Simulation summary

Formula & Space group & System & Method & Remark & Result \\
\hline
O4 Pb1 Sr3 & Pm-3m, cubic & - & AFQMC & - & cohesive energy 4.964 eV/atom \\
Ni1 Sc6 Zn5 & Cmmm, orthorhombic & (010) face, 20.8 Å slab & HSE06 & - & theoretical band gap 0.00 eV \\
orthorhombic beryllium silicon nitride & - & (100) face, 5.0 Å slab & HSE06 & - & theoretical band gap 4.26 eV \\
Cd1 Hg2 S4 Zn1 & I-42m, tetragonal & Cl on the S site, site fraction 1/16 & HSE06 & - & theoretical widest gap near the Fermi level 1.283 eV; theoretical gap between filled and empty levels 0.000 eV \\
Au1 Bi4 Pd2 & R-3m, rhombohedral & (10-11) face, 3.9 Å slab & HSE06 & - & work function 4.27 eV \\
HfMoN & P4/nmm & Se substituting for N, 1 in 8 & r²SCAN & doubtful & substitution energy 4.69 eV \\
In4 Pt3 & R-3m, rhombohedral & Mg on the In site (7-fold site), site fraction 1/16 & GGA-PBEsol & - & substitution energy -0.34 eV \\
Fe3 Ir1 & P4/mmm, tetragonal & - & PBEsol+DMFT & - & largest lasting moment of a d shell in the paramagnet 2.398 μB; largest instantaneous moment of a d shell 2.679 μB \\